PBEsol gives MnCo3 (space group P4/mmm) (-2% biaxial strain in the (001) plane) a calculated band gap of 0.00 eV. HSE06@PBE gives MgCd₂ZnO₄ (space group P3m1) ((11-20) in-plane biaxial strain of -1.5%, no out-of-plane cell relaxation) a calculated band gap of 1.79 eV. PBE predicts that 2H-BaMnO3 (space group P63/mmc) (spins ferromagnetic) has a calculated band gap of 0.32 eV. revPBE predicts that 14H-carborundum (biaxial ε∥ = -1.5%, (10-10) plane) has a calculated band gap of 1.68 eV. In experiments on unstrained SiC (4H, P63mc), the band gap is 3.2 eV (300 K). HSE03 predicts that sodium metaantimonate (NaSbO₃) (space group Pm-3m) has a calculated band gap of 0.87 eV. Measurements on NaSbO3 (ilmenite, R-3) find a band gap of 3.6 eV. HSE06 predicts that a 2D form of ordered NbS₁.₅Se₀.₅ has a calculated band gap of 0.00 eV. mBJ gives Zr2GeSiO8 (space group Cmm2) a calculated band gap of 4.03 eV. PBE gives ScCu₂GaO₄ (space group P2/m) a calculated band gap of 1.36 eV. GW (G₀W₀@PBE) gives O3-lithium cobaltate a calculated band gap of 1.88 eV. PBE predicts that Re₃Mn₃In₂C₂ (space group P-4m2) (biaxial ε∥ = -1.5%, (001) plane) (remark: not the ground state) has a calculated band gap of 0.00 eV. GW (G₀W₀@PBE) gives 1T-SnSe2 (space group P-3m1) (+0.5% uniaxial strain along [1-100]) a calculated band gap of 0.71 eV. Experimentally, unstrained SnSe2 (P-3m1) has a band gap of 1.02 eV. PBE0@PBE gives cadmium orthostannate (Cd₂SnO₄) (space group Pbam) a calculated band gap of 2.45 eV.